formula; system; functional; remark; result
Mn diffusion along the coincidence interface of Cu(111) with N-terminated WC-type TaN(0001); matched at 4:3 surface cells, rotated by 30°, TaN strained by -0.6% and -0.6%; DFT-r2SCAN; "this method missed its lab check; an idealized interface"; energy change on segregation from the lowest-energy site in bulk Cu (negative if energetically favourable) -0.92 eV
interfacial diffusion of Sn at the Cu(111)/Ru(0001) coincidence interface; CSL-type match of 13:12 surface cells, in-plane rotation 16.1°, Ru strain -2.7% and -2.7%; RPBE; "the same calculation in r2SCAN missed its lab check; an idealized interface"; energy change on segregation from the lowest-energy site in bulk Cu (negative if energetically favourable) -0.50 eV
Ta-decorated Σ27 (115)[1-10] STGB in face-centered cubic Cu; areal solute density 1.0 atoms/nm²; RPBE; "the same calculation in r2SCAN missed its lab check; may depend on the cell's size"; segregation energy at the most stable site, relative to the most stable site in bulk Cu (negative = bound) -0.42 eV